DFT results

the reaction SiHCl3* → SiCl3* + H* on Co/Si-terminated CoSi(100)
functional: r2SCAN+rVV10//rev-vdW-DF2
remark: not checked against measurements; a pose with a barely broken bond is lower; the slab's lower magnetic state isn't used
reaction energy (each species adsorbed separately): -0.49 eV

H-terminated Si(100)-(2×1) (one H per dimer atom), band of the rock of CH3 bonded to C (mixed with the C-C stretch of CH3 bonded to C; the higher in wavenumber of 2 such; one mode per cell) at the reacting site after the step Si-H* + Hf(NEtMe)4 → Si-NEtMe* + HfH(NEtMe)3, cell covering 1.2 square nanometres
functional: DFT (PBEsol)
remark: not checked against measurements; the product may have lower forms; rough, from few k-points
infrared intensity (per cell, summed over both in-plane directions): 1.1 km/mol

low-density a-InGaZnO₄ (ρ = 5.53 g/cm³), In atom (neighbours O at 2.06, 2.07, 2.13, 2.20 and 2.40 Å; nearest metal Ga at 3.14 Å; 5.38 Å from the defect) at an O vacancy holding one H (charge 0; as H on metal; the missing O was bonded to 1 In, 1 Ga and 2 Zn; nearest metals Ga at 1.9 Å, Zn at 2.0 Å, In at 2.2 Å, Zn at 2.7 Å and Ga at 3.5 Å)
functional: HSE06 on r2SCAN geometries
remark: a learned potential made the glass; it may ionize in a larger cell; this form is never the stable one in HSE06
net s spin on the atom (in its PAW sphere): 0.006 electrons
net p spin on the atom (in its PAW sphere): 0.002 electrons
net d spin on the atom (in its PAW sphere): 0.000 electrons

OH-terminated amorphous SiO₂ (4.1 OH nm⁻²), Xe atom (in FXe; bonded to F, and to O of the surface) of reacted XeF2 (split into FXe (on O) and F (on Si)), θ = 0.69 nm⁻²
functional: PBEsol ΔSCF on r2SCAN+rVV10 geometries
remark: its lab check passed, but had no case like this; one small patch, and a learned potential made the glass; the surface is metastable, as it has a lower form; other products may be lower; less sure, as electrons probably drifted into a level that the hole pulls down
core-level Xe 3d5/2 binding energy (from the vacuum level of the adsorbate-free surface, calibrated to one measured line): 678.06 eV

BCl₃_ads on cobalt (0001)
functional: rev-vdW-DF2
shortest bond from adsorbate Cl to surface Co: 2.37 Å
shortest bond from adsorbate B to surface Co: 2.21 Å
Cl-B bond length within the adsorbate: 1.90 Å

the reaction MoOCl3(g) + 3/2 H2O(g) → Mo(s) + 5/4 O2(g) + 3 HCl(g)
functional: CCSD(T) with measured sublimation enthalpies
reaction enthalpy at 298 K: 5.65 eV

HCl* + O* → OH* + Cl* on an Co/Si-terminated CoSi₂(110) slab
functional: r2SCAN+rVV10//rev-vdW-DF2
remark: the same calculation in rev-vdW-DF2 missed its lab check; a lower minimum lies just before the saddle; the top lies below the separated reactants or products
activation barrier from the separately adsorbed reactants: -0.21 eV

a-InGaZnO (In:Ga:Zn = 1:3:6), Ga atom (bonded to 4 O; 3.82 Å from the defect) at an O vacancy holding one H (charge -1; as H on metal; the missing O was bonded to 1 In and 2 Zn; nearest metals Zn at 1.8 Å, In at 2.1 Å, Zn at 2.8 Å, Zn at 2.8 Å and Zn at 3.0 Å)
functional: DFT (r2SCAN)
remark: such values missed their lab check; a learned potential made the glass; it may ionize in a larger cell; metals trap two of the electrons, and in HSE06 such forms are almost never as stable as charge +1
quadrupole coupling C_Q of ⁷¹Ga: 25.3 MHz
field-gradient asymmetry η: 0.60

Σ = 13 (431) symmetrical tilt boundary about [-111] in b.c.c. niobium
functional: DFT (r2SCAN)
remark: not checked against measurements; may depend on the cell's size
work of separation to the crystal's plain, relaxed faces: 3.74 J/m²

one added water molecule (whole or as two hydroxyls) in amorphous In-Ga oxide (In:Ga = 1:2), averaged over sites neighbouring voids
functional: HSE06 (relaxed in HSE06)
remark: a learned potential made the glass; not checked against measurements, and a related check on crystals missed
energy as two hydroxyls less that as the whole molecule: -0.80 eV

3C-silicon carbide, Cu in an interstitial position, charge +1, defect conc. 1E20 cm-3, w/o free-carrier scattering
functional: PBEsol (partly with r2SCAN force constants) + T-matrix and Boltzmann transport
remark: the same calculation in r2SCAN missed its lab check on dopants that give free carriers; the defect's scattering is probably a little low; may not be converged in the phonon mesh
lattice thermal conductivity at 200 K: 285 W/(m K)
lattice thermal conductivity at 400 K: 160 W/(m K)
lattice thermal conductivity at 600 K: 114 W/(m K)

c-indium(III) oxide, vacant In site, 6-fold O-coordinated In site, mean distance 2.19 Å, total magnetic moment 3 μB for q = +2 and 2 μB for q = +1
functional: DFT (r2SCAN)
remark: the same atoms are lower as another defect; the spin is unsure; one charge would lose its carrier to a band; such values missed their lab check
effective phonon energy (charge +2, along the +2/+1 configuration coordinate): 19 meV
relaxation energy (charge +1, from the geometry of charge +2): 0.50 eV
Huang Rhys factor (charge +1, from the geometry of charge +2): 14
effective phonon energy (charge +1, along the +2/+1 configuration coordinate): 24 meV
emission width at 0 K (electron capture at charge +2): 0.37 eV

solid Zn(Me)2, molecular solid, P21/c, 4 f.u. per primitive cell
functional: rev-vdW-DF2
remark: this method missed its lab check on differences between like compounds; melting and decomposition are ignored; this method overstates metal-organics' vapor pressures, on average over tenfold; this functional's sublimation energies depend on the pseudopotentials
log10 of the vapor pressure in Pa (-150 °C): -3.2
log10 of the vapor pressure in Pa (-100 °C): 1.6
log10 of the vapor pressure in Pa (-50 °C): 4.1
log10 of the vapor pressure in Pa (25 °C): 6.3
sublimation temperature at a vapor pressure of 1 Torr: 182 K

cubic diamond (carbon), pair made of N at a substitutional site and a C vacancy, q = -1, S = 1, approx. C3v
functional: hybrid DFT (HSE06)
net spin on all the C atoms: 1.99 electrons
net spin on all the N atoms: 0.01 electrons

gas-phase reaction SiHCl3 → SiCl3 + H
functional: optB88-vdW//PBE0-D3(BJ)
remark: not checked against measurements
reaction enthalpy at 298 K: 366.9 kJ/mol

protonolysis reaction WOCl₄(g) + H₂O₂(g) → WO(OOH)Cl₃(g) + HCl(g)
functional: transition-state theory with Eckart tunneling on PW6B95-D3(BJ)//ωB97X-D3(BJ)
remark: the same calculation in ωB97M-V missed its lab check on rates
log10 of the rate constant in cm³ molecule⁻¹ s⁻¹ (100 °C, high-pressure limit): -18.0
log10 of the rate constant in cm³ molecule⁻¹ s⁻¹ (200 °C, high-pressure limit): -17.2
log10 of the rate constant in cm³ molecule⁻¹ s⁻¹ (300 °C, high-pressure limit): -16.6
log10 of the rate constant in cm³ molecule⁻¹ s⁻¹ (400 °C, high-pressure limit): -16.2

[NiCl₄(H₂O)₂]²⁻ dissolved in water, six-coordinate octahedral, total spin 1
functional: B3LYP-D4/C-PCM with no outer waters
remark: a species may have a lower form
O-H bond length of the most positive H: 0.973 Å
zero-point energy: 137.3 kJ/mol
coordination number of Ni: 6

HfI₄ adsorbed on TiN(111) with O occupying all sites of the next N layer, coverage 1.08 per nm², reacted: split into HfI3 (on O and Ti) and I (on Ti), 1 Hf-I bond opened
functional: r2SCAN+rVV10
remark: not checked against measurements; an idealized termination; other products may be lower
reactive adsorption energy from the gas (negative if exothermic): -1.78 eV

gas-phase dissociation ZrCl(OMe)2⁻ → Zr(OMe)2⁻ + Cl
functional: ωB97M-V//ωB97X-D3(BJ)
remark: not checked against measurements
dissociation energy at 0 K: 5.37 eV

interstitial O at an asymmetric Σ75 (3 -4 0)/(2 -11 10) GB in fcc Ir, 52.2°, site at rank 42 of 132 in descending stability according to a machine-learned interatomic potential, solute atoms per area 0.9 nm⁻²
functional: DFT (r2SCAN)
remark: not checked against measurements
segregation energy from its most stable site in bulk Ir (negative if bound): -0.99 eV

gaseous GeMe⁻, triplet, anion of: methylgermanium
functional: B2GP-PLYP-D3(BJ)//ωB97X-D3(BJ)
remark: the singlet is spin-contaminated, so the true gap is probably about twice this
electronic energy of the singlet relative to the triplet: 0.23 eV

aqueous NH2OH, singlet, protonated at O on N; ligand, in any protonation state: hydroxylamine
functional: ωB97M-V/SMD//B3LYP-D4 with no outer waters
intrinsic atomic orbital charge on the most negative donor atom: -0.55 e
intrinsic atomic orbital charge on the most positive H: 0.421 e

gaseous CdI2 in the saturated vapor over solid CdI2, layered structure, space group P-3m1, 1 formula unit per primitive cell
functional: PBE0-D4//rev-vdW-DF2
remark: the same calculation in rev-vdW-DF2 missed its lab check on differences between like compounds; melting and decomposition are ignored
mole fraction (at the temperature where the vapor pressure is 1 Torr): 1

orthorhombic Ni₄SiY in Cmmm, orthorhombic, DFT-r2SCAN optimised structure, c0 < a0 < b0
functional: r2SCAN + Boltzmann transport with a constant relaxation time
remark: this method missed its lab check on Hall coefficients for a constant mean free path
ordinary weak-field Hall coefficient at 295 K (negative if electron-like) (field along a): 0.271 ×10⁻¹⁰ m³/C
ordinary weak-field Hall coefficient at 295 K (negative if electron-like) (field along b): 0.183 ×10⁻¹⁰ m³/C
ordinary weak-field Hall coefficient at 295 K (negative if electron-like) (field along c): -0.571 ×10⁻¹⁰ m³/C
ordinary weak-field Hall coefficient at 295 K (negative if electron-like) (averaged over directions): -0.039 ×10⁻¹⁰ m³/C

isolated slab with 8 metal-atom layers built from bulk P21/c HfO₂ in the (110) orientation, with 1 adsorbed H₂O per face in a 38 Å² surface unit cell
functional: r2SCAN+rVV10
remark: not checked against measurements
mean cation Bader charge in cation layer 1 (counted from the surface, mean of both faces): 2.61 e
mean cation Bader charge in cation layer 2 (counted from the surface, mean of both faces): 2.65 e
mean cation Bader charge in cation layer 3 (counted from the surface, mean of both faces): 2.65 e
mean cation Bader charge in cation layer 4 (counted from the surface, mean of both faces): 2.65 e

gas-phase reaction Ba(OiPr)2 → Ba(OH)(OiPr) + propene
functional: PBE0-D3(BJ)
magnitude of the transition state's imaginary frequency: 1086 cm-1
C-H distance in the transition state (breaking bond): 1.641 Å
O-C distance in the transition state (breaking bond): 1.514 Å
O-H distance in the transition state (forming bond): 1.098 Å

Hdmpd adsorbed on Ru(0001), Hdmpd: 2,4-dimethyl-1,3-pentadiene
functional: r2SCAN+rVV10//rev-vdW-DF2
remark: the same calculation in rev-vdW-DF2 missed its lab check on binding energies
harmonic free energy of adsorption at 10 Pa (200 °C): -1.59 eV
harmonic free energy of adsorption at 10 Pa (300 °C): -1.28 eV
harmonic free energy of adsorption at 10 Pa (400 °C): -0.97 eV

Y + Lu system (two neutral atoms in free space), putative electronic ground state
functional: scalar-relativistic r2SCAN
energy of the next electron configuration found above the lowest (1.5 Å apart): 0.66 eV
energy of the next electron configuration found above the lowest (1.6 Å apart): 0.45 eV
energy of the next electron configuration found above the lowest (1.8 Å apart): 0.02 eV
energy of the next electron configuration found above the lowest (2 Å apart): 0.05 eV
energy of the next electron configuration found above the lowest (2.2 Å apart): 0.02 eV
energy of the next electron configuration found above the lowest (2.4 Å apart): 0.13 eV

substrate-free ZrO₂ film with a thickness of 8 cation layers, cut parallel to the (011) plane of the polar Pca21 crystal, P along c, 1 F⁻ added to the P+ surface and 1 H⁺ to the P− surface per 38 Å²
functional: PBEsol on r2SCAN+rVV10 geometries
remark: not checked against measurements; sensitive to the arrangement of H
vacuum level at the polarization's positive face minus that at its negative face: 2.23 eV

alpha-aluminum oxide, Pt in an interstitial position, energetically preferred configuration in each charge state
functional: DD-r2SCAN
remark: not checked against measurements
relaxation volume (charge 0): 23.8 Å³
slope of the formation energy with tensile biaxial strain in the (001) plane (charge 0): -508 meV/%
slope of the formation energy with tensile strain under uniaxial stress along [100] (charge 0, minimum over orientations): -204 meV/%
slope of the formation energy with tensile strain under uniaxial stress along [100] (charge 0, maximum over orientations): -162 meV/%

O vacancy near the amorphous Al₂O₃/amorphous InGaZnO₄ interface, within non-crystalline Al₂O₃, 0.6 Å from interface no. 1
functional: hybrid DFT (HSE06)
remark: one site in one model; shallow levels aren't counted; a lower structure may be missing
stable charge across the gap of amorphous InGaZnO4: 2 e

the reaction TaCl4* → TaCl3* + Cl* on Al-terminated Al3Ta(110)
functional: harmonic transition-state theory on rev-vdW-DF2
remark: this method missed its lab check on barriers; the program warned about an electronic state
log10 of the forward rate constant in s⁻¹ (200 °C): 7.5
log10 of the forward rate constant in s⁻¹ (300 °C): 8.5
log10 of the forward rate constant in s⁻¹ (400 °C): 9.2